At the DFT (r2SCAN) level, a Ga atom (bonded to 4 O; 3.00 Å from the defect) at interstitial H (charge -1; as a hydroxyl; nearest metals Zn at 2.5 Å, Ga at 2.6 Å, In at 2.7 Å, Zn at 2.8 Å and Ga at 3.0 Å) in a-InGaZnO4 (low density, 5.53 g/cc) (remark: not checked against measurements; a learned potential made the glass; the structure isn't a minimum in HSE06; metals trap two of the electrons, and in HSE06 such forms are almost never as stable as charge +1; includes a lasting rearrangement of the glass; without the cell's charged background, about 0.2 eV higher per unit of positive charge; with the core hole its sign may differ) shows an initial-state chemical shift of the Ga 1s binding energy from its mean in the defect-free film of 0.16 eV and an initial-state Ga 1s core-level shift (CLS) from the same atom's binding energy in the pristine structure of 0.20 eV. At the r2SCAN+rVV10 level, the band of the rock of CH2 bonded to C and N (mixed with the rock of CH3 bonded to C; 2 modes per cell) at the reacting site after the step Hf(NEtMe)4 → Hf(NEtMe)3* + NEtMe* on bare α-quartz SiO2(0001), closed by siloxane bridges (1.4 nm² cell) (remark: such values missed their lab check in r2SCAN+rVV10; the product may have lower forms) shows a lowest harmonic frequency in the band of 801 cm-1 and a harmonic wavenumber of the highest mode in the band of 829 cm-1.